r²SCAN+rVV10 run on a-SiO2 (4.1 OH/nm²), reaction O-H* + HfCpCl3 → O-Hf(C5H5)Cl2* + HCl (HfCpCl3 = trichloro(cyclopentadienyl)hafnium) at a full inhibitor layer of acetic acid (bound by AcOH + OH* → C2H3O2* + H2O; 3.4 per nm²), less one molecule per cell,, A = 1.45 nm² per cell (remark: one patch of a glass that a learned potential made; the slab has a lower form) finished: reacting H-Cl distance at the transition state = 1.30 Å, reacting Hf-O distance at the transition state = 2.03 Å, reacting O-H distance at the transition state = 2.13 Å, reacting Hf-Cl distance at the transition state = 3.06 Å
RPBE//rev-vdW-DF2 run on the reaction OH* → H* + O* on Al-terminated Al3Ti(110) (remark: not checked against measurements) finished: reaction energy with each species adsorbed separately = -0.43 eV